Simulation summary

With PBEsol, we obtain for TiGe2O6 (space group C2/c) an atomic volume of 13.0 Å³ per atom.